Calculated properties

We ran MACE-MPA-0 (machine-learned potential) on Fe$_{3}$CoB$_{2}$ (Fmm2) (+1.6% [010] uniaxial strain) and found that its mean atomic volume is 9 Å³/atom.